Computed values

[PBEsol] NiSi in Pnma, randomly distributed substitutional W on Ni sites, 6.2 defects per 100 lattice sites, i.e. 12% of the Ni sublattice (remark: a cell changed shape, which a film might not allow): minimum W–W nearest-neighbor distance = 2.53 angstrom, d_min(W–Ni) = 2.59 angstrom, d_min(W–Si) = 2.37 angstrom, minimum Ni–Ni nearest-neighbor distance = 2.48 angstrom, d_min(Ni–Si) = 2.20 angstrom, minimum Si–Si nearest-neighbor distance = 2.41 angstrom